DFT results

Q: What does HSE06 give for wurtzite AlN with Ca on 8.33% of the cation sites and Si on 8.33% of the cation sites (stress-free, one quasi-random Al40Ca4Si4N48 cell, single domain) (remark: the same calculation in r2SCAN+rVV10 missed its lab check)?
A: The 33 component of the piezoelectric strain tensor d is 6.3 pm/V, the 31 component of the piezoelectric strain tensor d is -2.5 pm/V, the 15 component of the piezoelectric strain tensor d is -3.5 pm/V and the d33,f piezo coefficient of a clamped thin film (c-axis direction) is 4.58 pm/V.

Q: What does r2SCAN give for the polar Pca2₁ phase of ZrO₂ with 12.5 cat.% Gd and 12.5 cat.% Ta (stress-free, one quasi-random Zr24Gd4Ta4O64 cell, single domain, axis 1 the long one and 3 along the polarization as counted from fluorite) (remark: not checked against measurements; uncertain, as one strain is very soft)?
A: The 33 component of the piezoelectric strain tensor d is -3.8 pm/V, the 31 component of the piezoelectric strain tensor d is -10.2 pm/V, the 32 component of the piezoelectric strain tensor d is -2.6 pm/V, the 15 component of the piezoelectric strain tensor d is -7.0 pm/V and the 24 component of the piezoelectric strain tensor d is 9.8 pm/V.

Task: estimate the PBEsol result for iron-doped ZrO₂ in the polar Pca2_1 phase, Fe on 6.25% of cation sites with compensating V_O on 1.56% of O sites (stress-free, one quasi-random Zr30Fe2O63 cell, single domain, axis 1 the long one and 3 along the polarization as counted from fluorite) (remark: not checked against measurements).
Answer: 33 component of the piezoelectric strain tensor d -1.6 pm/V, 31 component of the piezoelectric strain tensor d -2.2 pm/V, 32 component of the piezoelectric strain tensor d -3.4 pm/V, 15 component of the piezoelectric strain tensor d -3.0 pm/V, 24 component of the piezoelectric strain tensor d 12.3 pm/V and d33,f piezo coefficient of a clamped thin film (c-axis direction) -3.42 pm/V

Q: What does r2SCAN give for wurtzite Al0.83Sc0.17N with Ga on 50% of the cation sites (stress-free, one quasi-random Ga24Al16Sc8N48 cell, single domain) (remark: the same calculation in r2SCAN+rVV10 missed its lab check)?
A: The 33 component of the piezoelectric strain tensor d is 6.4 pm/V, the 31 component of the piezoelectric strain tensor d is -2.7 pm/V, the 15 component of the piezoelectric strain tensor d is -3.1 pm/V and the d33,f piezo coefficient of a clamped thin film (c-axis direction) is 4.38 pm/V.

Q: What does r2SCAN+rVV10 give for Hf₀.₇₅Zr₀.₂₅O₂, polar orthorhombic phase (Pca21) (stress-free, one quasi-random Hf24Zr8O64 cell, single domain, axis 1 the long one and 3 along the polarization as counted from fluorite) (remark: not checked against measurements)?
A: The 33 component of the piezoelectric strain tensor d is -2.2 pm/V, the 31 component of the piezoelectric strain tensor d is -2.4 pm/V, the 32 component of the piezoelectric strain tensor d is -2.1 pm/V, the 15 component of the piezoelectric strain tensor d is -2.4 pm/V, the 24 component of the piezoelectric strain tensor d is 6.9 pm/V and the d33,f piezo coefficient of a clamped thin film (c-axis direction) is -3.64 pm/V.

Task: estimate the PBEsol result for wurtzite AlN with 4.17% Sb on the cation sublattice (stress-free, one quasi-random Al46Sb2N48 cell, single domain) (remark: the same calculation in r2SCAN+rVV10 missed its lab check).
Answer: 33 component of the piezoelectric strain tensor d 4.6 pm/V, 31 component of the piezoelectric strain tensor d -2.0 pm/V, 15 component of the piezoelectric strain tensor d -2.3 pm/V and d33,f piezo coefficient of a clamped thin film (c-axis direction) 3.35 pm/V

Q: What does HSE06 give for the polar Pca2₁ phase of HfO₂ with 12.5 cat.% Sc and 12.5 cat.% Ta (stress-free, one quasi-random Hf24Sc4Ta4O64 cell, single domain, axis 1 the long one and 3 along the polarization as counted from fluorite) (remark: not checked against measurements)?
A: The 33 component of the piezoelectric strain tensor d is -1.6 pm/V, the 31 component of the piezoelectric strain tensor d is -5.8 pm/V, the 32 component of the piezoelectric strain tensor d is -1.5 pm/V, the 15 component of the piezoelectric strain tensor d is -4.9 pm/V, the 24 component of the piezoelectric strain tensor d is 5.5 pm/V and the d33,f piezo coefficient of a clamped thin film (c-axis direction) is -3.38 pm/V.

Task: estimate the r2SCAN result for wurtzite-type AlN with Sc substituting 41.7% of the cations in c-axis-oriented columns (stress-free, Al28Sc20N48 cell, single domain).
Answer: 33 component of the piezoelectric strain tensor d 29.9 pm/V, 31 component of the piezoelectric strain tensor d -10.4 pm/V, 15 component of the piezoelectric strain tensor d -2.0 pm/V and d33,f piezo coefficient of a clamped thin film (c-axis direction) 15.16 pm/V